Within HSE06, the (110) alpha-copper indium diselenide surface (4.1 Å thick film) is found to have a conduction band minimum below the vacuum level of 3.68 eV. Experiment gives CuInSe2 (chalcopyrite, I-42d) an electron affinity of 4.6 eV (p-type). the (111) α-calcium fluoride surface (12.6 Å thick film) was studied in HSE06@PBE, where its conduction band minimum below the vacuum level equals 1.08 eV.